Computed values

compound & system & method & remark & effective coordination number in cation layer 1 (counted from the surface, mean of both faces) & effective coordination number in cation layer 2 (counted from the surface, mean of both faces) & effective coordination number in cation layer 3 (counted from the surface, mean of both faces) & effective coordination number in cation layer 4 (counted from the surface, mean of both faces) \\
\hline
a free-standing (-101) film of 8 cation layers cut from monoclinic (P21/c) ZrO2 & at +1.5% biaxial strain, bare & r2SCAN+rVV10 & not checked against measurements & 4.8 & 6.7 & 7.0 & 6.7 \\
a free-standing (110) film of 8 cation layers cut from polar orthorhombic (Pca21) HfO2 & polar axis c, at +3% biaxial strain, bare & r2SCAN+rVV10 & not checked against measurements & 5.1 & 6.4 & 6.7 & 6.6 \\